Co4Cu (Cm) / MEAM (force field) (remark: without LO-TO splitting) / ω_max(Γ) 260 1/cm
MgGeNSb (P3m1) / DFT-PBEsol (remark: without LO-TO splitting) / ω_max(Γ) 650 1/cm